| Formula | Symmetry | Case | Functional | Remark | Change in fault energy per 1% of sites, estimated for a dilute random solid solution [mJ/m²] |
|---|---|---|---|---|---|
| Pt | Fm3̄m | P replacing Pt at the coherent twin interface with (111) twin plane | DFT (r2SCAN) | this method missed its lab check; a lower structure may be missing | -14.8 |
| Hf | P6₃/mmc | Ru replacing Hf at the I2 fault, (0001) plane, | DFT (r2SCAN) | this method missed its lab check; a lower structure may be missing | -6.7 |